Within r2SCAN, magnesium replacing ruthenium at a Σ5 (310)[001] symmetrical tilt boundary in CsCl-structured RuAl (3.55 solute atoms per nm²) is found to have a min. Mg-Al interatomic distance, d_min of 2.57 Å, a min. Mg-Ru interatomic distance, d_min of 2.59 Å, a minimum Mg-Mg distance of 2.98 Å and a normal expansion relative to the clean grain boundary of 0.11 Å.